K2Cd(SeO3)2 (R-3m), substitutional N impurity at the O site, growth conditions most conducive to defect formation
functional: r2SCAN with HSE06 band edges
formation energy at the VBM for charge state +1: 3.04 eV
formation energy at the VBM for charge state 0: 4.11 eV
formation energy at the VBM for charge state -1: 6.38 eV

Ni2GeSi (P21/m), neutral Ni vacancy, site 2e at 0.0 0.25 0.3, Ni-rich
functional: r2SCAN meta-GGA
defect formation energy: 1.66 eV

Y2Co17(10-11) slab (R-3m), half a plane of Co termination above YCo2
functional: r2SCAN meta-GGA
azimuthally averaged tensile surface stress: 1.5 N/m

Y2Co(20-1) slab (C2/m), Y termination above Y and Co
functional: r2SCAN meta-GGA
magnetization integrated within the sphere around each topmost Co atom: 1.28 μB

RbBS3 (P2_1/c), hole self-trapping
functional: r2SCAN meta-GGA
trapping energy E_trap: 0.26 eV
energy level above the valence band maximum: 0.89 eV
strain energy of the distorted lattice: 0.63 eV
activation energy for hopping: 0.08 eV

Cu2HgGeTeS3(110) slab (Cm), half a plane of Hg termination above Te, from the bulk band edges
functional: r2SCAN meta-GGA
electron affinity: 4.25 eV

Sr4(CN2)N2(101) slab (Pnma), Sr termination above N, N (out of CN), Sr, C (out of CN) and 2 N, from the bulk band edges
functional: HSE06 hybrid DFT
ionization potential: 2.55 eV

SrB2S4 (P2_1/c), B antisite on the S site, 4e site (0.47, 0.2, 0.06)
functional: HSE06 hybrid DFT
remark: further charges may be stable
(2+/3+) defect level above the top of the valence band: 0.22 eV
(2+/3+) defect level below the bottom of the conduction band: 3.60 eV
(+/2+) defect level above the top of the valence band: 0.29 eV
(+/2+) defect level below the bottom of the conduction band: 3.54 eV
(-/+) defect level above the top of the valence band: 2.29 eV
(-/+) defect level below the bottom of the conduction band: 1.53 eV

Ba4Sc3O10(103) slab (I4/mmm), O termination above O, ScO and Ba
functional: r2SCAN meta-GGA
vacuum work function: 5.13 eV

baddeleyite (zirconium oxide), substitutional Sr impurity at the Zr site complexed with a H interstitial defect
functional: r2SCAN meta-GGA
remark: the host may rearrange around Sr_Zr–H_i(+1); the host may rearrange around Sr_Zr(0)
binding energy (positive = bound) for (Sr_Zr–H_i) (q = +1) formed from Sr_Zr (q = 0) + H_i (q = +1): 0.33 eV

SrZnAsF (P4/nmm), vacancy on the Zn sublattice, growth conditions most conducive to defect formation
functional: r2SCAN with HSE06 band edges
formation energy at the VBM for charge state 0: 1.58 eV
formation energy at the VBM for charge state -1: 1.62 eV
formation energy at the VBM for charge state -2: 1.78 eV

alpha-aluminium oxide, substitutional La impurity at the Al site complexed with a substitutional Y impurity at the Al site
functional: r2SCAN meta-GGA
(+/2+) defect level above the top of the valence band: -0.13 eV
(0/+) defect level above the top of the valence band: 0.45 eV
(-/0) defect level above the top of the valence band: 7.08 eV